DFT results

According to transition-state theory on HSE06-D3(BJ)//r2SCAN+rVV10, the reaction O-H* + SiCl4 → O-SiCl3* + HCl on amorphous HfO2 with 6.7 OH per nm² (1.19 nm² cell, gas at 10 Pa) (remark: not checked against measurements; one patch of a glass that a learned potential made) has an Arrhenius desorption energy E$_{des}$ of the gaseous product, T = 250 °C of 0.27 eV and a log10 of the rate coefficient for desorption of the gaseous product in s⁻¹ at 250 °C of 12.3.
At the transition-state theory on rev-vdW-DF2//r2SCAN+rVV10 level, the reaction Mo(cht)(CO)3 → Mo(cht)(CO)2* + CO* (Mo(cht)(CO)3 = tricarbonyl(cycloheptatriene)molybdenum) at a full inhibitor layer of bis(dimethylamino)dimethylsilane (bound by SiMe2(NMe2)2 → SiC6H17N2* + ½ H2; 2.0 per nm²) on clean molybdenum (110) surface (surface cell area 1.54 nm², p = 10 Pa) (remark: not checked against measurements; from a constrained structure, not a true saddle; the inhibitors move aside, over an unknown barrier; the rate leaves out the wait in a deeper state, so may be far too fast; the top may be a constrained point on the way into the layer; with estimated vibrations) shows a log10 k$_{fwd}$ (k$_{fwd}$ in s⁻¹, adsorbed reactant) at 250 °C of 0.5.
According to r2SCAN+rVV10, the reaction Ru(tmm)(CO)3 → C7H5O3Ru* + H* (by C-H scission, on the surface's metal atoms; Ru(tmm)(CO)3 = tricarbonyl(trimethylenemethane)ruthenium) on Cu(100) with 0.5 ML Cl in fourfold hollows, c(2×2) (in-plane cell area 1.01 nm²) (remark: not checked against measurements) has a ΔE$_{r}$ for forming the adsorbed products from the non-interacting reactants of 2.06 eV.
At the transition-state theory on ωB97M-V//r2SCAN+rVV10 level, tris(dimethylamino)silane adsorbed on a full inhibitor layer of (dimethylamino)trimethylsilane (bound by SiMe3(NMe2) + H* → SiC3H9* + C2H7N; 0.7 per nm²) on methyl-terminated amorphous SiO$_{2}$ with residual OH (2.8 Si-CH$_{3}$ and 1.4 OH per nm²), a model of SiOCH (surface cell area 1.45 nm², p = 10 Pa) (remark: not checked against measurements; one patch of a glass that a learned potential made; the slab may have a lower form; with estimated vibrations) shows a log10(equilibrium coverage) of the molecularly adsorbed species at 250 °C, as a fraction of sites and with reactions neglected of -7.1.
According to optB88-vdW//r2SCAN+rVV10, the reaction AlMe2(OiPr) → AlC4H10O* + CH3* (AlMe2(OiPr) = isopropoxodimethylaluminium) at a full inhibitor layer of butanethiol (bound by BuSH → C4H9S* + ½ H2; 6.1 per nm²), less one molecule per cell, on clean tungsten (110) surface (in-plane cell area 1.48 nm²) (remark: not checked against measurements; the inhibitors move aside, over an unknown barrier; the reference layer relaxed to a lower form; the top may be a constrained point on the way into the layer) has a saddle-point energy relative to the isolated reactants of 0.50 eV and a change in transition-state energy on inhibition, inhibited minus uninhibited, most favourable site on each surface of 3.04 eV.
At the transition-state theory on HSE06-D3(BJ)//r2SCAN+rVV10 level, the reaction N-H* + HfCl4 → N-HfCl3* + HCl at a full inhibitor layer of pinacolborane (bound by HBpin + H* → BC6H12O2* + H2; 1.7 per nm²), less one molecule per cell, on a-Si$_{3}$N$_{4}$ with 4.3 NH$_{2}$/nm² and 4.3 NH/nm² (surface cell area 1.16 nm², p = 10 Pa) (remark: not checked against measurements; its edge-sharing tetrahedra may be unusually reactive; one patch of a glass that a learned potential made; the slab has a lower form; with estimated vibrations) shows a common logarithm of the net per-site reaction rate in s⁻¹ at 150 °C, competition from other reactions ignored of 1.5, a common logarithm of the net per-site reaction rate in s⁻¹ at 250 °C, competition from other reactions ignored of 3.9 and a common logarithm of the net per-site reaction rate in s⁻¹ at 350 °C, competition from other reactions ignored of 4.1.
At the optB88-vdW//r2SCAN+rVV10 level, the reaction Ge-H* + Ru(tmm)(CO)3 → Ge-Ru(CO)3(tmm·H)* (Ru(tmm)(CO)3 = tricarbonyl(trimethylenemethane)ruthenium) on Si$_{0.5}$Ge$_{0.5}$(100) whose mixed Si-Ge dimers bear OH on Si and H on Ge, on alternating sides of the row (in-plane cell area 1.22 nm²) (remark: not checked against measurements; one random arrangement of the alloy) shows a ΔE$_{r}$ for forming the adsorbed products from the non-interacting reactants of -1.11 eV.
According to rev-vdW-DF2//r2SCAN+rVV10, bis(ethylcyclopentadienyl)ruthenium adsorbed on a full inhibitor layer of butanethiol (bound by BuSH + OH* → C4H9S* + H2O; 4.1 per nm²), less one molecule per cell, on OH-terminated a-MoO$_{3}$ (4.1 OH/nm²) as a model for molybdenum native oxide (in-plane cell area 1.46 nm²) (remark: not checked against measurements; one patch of a glass that a learned potential made) has a molecular E$_{ads}$, negative for exothermic adsorption of -0.89 eV.
According to r2SCAN+rVV10, the reaction O-H* + MoCl5 → O-MoCl4* + HCl at a full inhibitor layer of trimethoxy(phenyl)silane (bound by SiPh(OMe)3 + H* → SiC8H11O2* + CH4O; 1.8 per nm²) on amorphous Al$_{2}$O$_{3}$ surface with an OH density of 7.2 nm⁻² (in-plane cell area 1.11 nm²) (remark: one patch of a glass that a learned potential made; the slab has a lower form) has a q$_{B}$(reacting O, TS) from Bader charge analysis of -1.29 e, a q$_{B}$(reacting H, TS) from Bader charge analysis of 0.49 e, a q$_{B}$(reacting Mo, TS) from Bader charge analysis of 2.20 e and a q$_{B}$(reacting Cl, TS) from Bader charge analysis of -0.50 e.
At the transition-state theory on optB88-vdW//r2SCAN+rVV10 level, the reaction Mo(cht)(CO)3 → C10H7MoO3* + H* (by C-H scission, on the surface's metal atoms; Mo(cht)(CO)3 = tricarbonyl(cycloheptatriene)molybdenum) at a full inhibitor layer of ethanol (bound by EtOH → C2H5O* + ½ H2; 6.7 per nm²) on TiN (100), bare (surface cell area 1.78 nm², p = 10 Pa) (remark: not checked against measurements; from a constrained structure, not a true saddle; its electronic state is in doubt; other bonds change too; with estimated vibrations) shows a log10 k$_{fwd}$ (k$_{fwd}$ in s⁻¹, adsorbed reactant) at 250 °C of -20.5.
At the RPBE//r2SCAN+rVV10 level, the reaction HfCp(NMe2)3 → C11H22HfN3* + H* (by C-H scission, on the surface's metal atoms; HfCp(NMe2)3 = (cyclopentadienyl)tris(dimethylamido)hafnium) on bare cubic TaN(100), distorted (in-plane cell area 1.54 nm²) (remark: r2SCAN+rVV10 missed its lab check on barriers; a structure isn't fully relaxed; includes a rearrangement of the surface; its electronic state is in doubt; the ideal slab's distortion is peculiar to this cell) shows a ΔE‡ (from the adsorbed state) of 1.21 eV.
According to transition-state theory on r2SCAN+rVV10, MoCl5 adsorbed on a full inhibitor layer of aniline (bound by aniline → C6H6N* + ½ H2; 3.3 per nm²) on clean ruthenium (10$\bar{1}$0) surface (surface cell area 0.92 nm², p = 10 Pa) (remark: not checked against measurements; each molecule is taken to wait as the bound ion; r2SCAN+rVV10's magnetism here may be an artefact; the adsorbed precursor is ionized, so this holds only at about one per cell; with estimated vibrations) has a log10(equilibrium coverage) of the molecularly adsorbed species at 400 °C, as a fraction of sites and with reactions neglected of 0.0.
According to RPBE//r2SCAN+rVV10, the reaction MoOCl3* + H2 → MoHOCl2* + HCl on disordered RuO2 layer on Ru(0001), with 3.8 OH per nm² (a model of ruthenium's native oxide), carrying the product of O-H* + MoOCl4 → O-MoOCl3* + HCl (in-plane cell area 1.57 nm²) (remark: not checked against measurements; its electronic state is in doubt; one patch of a glass that a learned potential made) has a ΔE‡ (from the adsorbed state) of 1.03 eV, a saddle-point energy relative to the isolated reactants of 1.13 eV, a ΔE$_{r}$ for forming the adsorbed products from the non-interacting reactants of 0.93 eV, an overall energy change of reaction from isolated reactants to isolated products of 0.80 eV and a byproduct desorption energy, E$_{des}$ of -0.12 eV.
At the transition-state theory on r2SCAN+rVV10 level, the reaction O-H* + Ru(dmbd)(CO)3 → O-Ru(CO)3(dmbd·H)* (Ru(dmbd)(CO)3 = tricarbonyl(2,3-dimethylbutadiene)ruthenium) on hydroxylated hexagonal La2O3(0001), with 10.0 OH per nm² (1.20 nm² cell, gas at 10 Pa) (remark: this method missed its lab check on sticking probabilities; a lower path may exist; other bonds change too; the slab has a lower form; the surface has many forms, and lower ones may exist; with estimated vibrations) shows a log10 of the frequency factor for reaction of the adsorbed molecule in s⁻¹ at 250 °C of 11.5 and a log10 k$_{fwd}$ (k$_{fwd}$ in s⁻¹, adsorbed reactant) at 250 °C of -4.3.
According to transition-state theory on HSE06-D3(BJ)//r2SCAN+rVV10, MoO2Cl2 adsorbed on a full inhibitor layer of butanethiol (bound by BuSH + OH* → C4H9S* + H2O; 5.5 per nm²), less one molecule per cell, on hydroxylated wurtzite ZnO(0001), with 5.6 bridging OH per nm² (1.44 nm² cell, gas at 10 Pa) (remark: not checked against measurements; it binds more strongly between the inhibitors; rates may be too high at low temperature; the polar slab has an unscreened field; with estimated vibrations) has a log10(equilibrium coverage) of the molecularly adsorbed species at 400 °C, as a fraction of sites and with reactions neglected of -9.8.
According to transition-state theory on r2SCAN+rVV10, H2 adsorbed on hydroxylated monoclinic ZrO2(-111), with 4.5 bridging OH per nm², carrying the product of Mo(PhEt)2 → Mo(PhEt)* + PhEt (in-plane cell area 1.33 nm²) (remark: not checked against measurements; the precursor's own reaction is doubtful) has an activation energy for molecular desorption from the Arrhenius equation at 250 °C of 0.12 eV, a log₁₀ of the Arrhenius prefactor for desorption of the intact molecule, in s⁻¹, at 250 °C of 13.9, a log10(k$_{des}$/s⁻¹) for molecular desorption at 150 °C of 12.5, a log10(k$_{des}$/s⁻¹) for molecular desorption at 250 °C of 12.8, a log10(k$_{des}$/s⁻¹) for molecular desorption at 350 °C of 12.9 and a log10(k$_{des}$/s⁻¹) for molecular desorption at 450 °C of 13.0.
According to HSE06-D3(BJ)//r2SCAN+rVV10, the reaction Mo(cht)(CO)3 → C10H7MoO3* + H* (by C-H scission, and then H2O leaves to the gas, taking the surface's OH with it; Mo(cht)(CO)3 = tricarbonyl(cycloheptatriene)molybdenum) on wurtzite-type CoO(0001) surface with a bridging OH coverage of 5.7 nm⁻² (model of the native oxide of Co) (in-plane cell area 1.40 nm²) (remark: not checked against measurements) has a ΔE$_{r}$ for forming the adsorbed products from the non-interacting reactants of -0.39 eV, an overall energy change of reaction from isolated reactants to isolated products of 0.51 eV and a byproduct desorption energy, E$_{des}$ of 0.90 eV.
At the r2SCAN+rVV10 level, (cyclopentadienyl)tris(dimethylamido)hafnium adsorbed on TiC (100), bare (in-plane cell area 1.21 nm²) (remark: not checked against measurements) shows a molecular E$_{ads}$, negative for exothermic adsorption of -1.64 eV.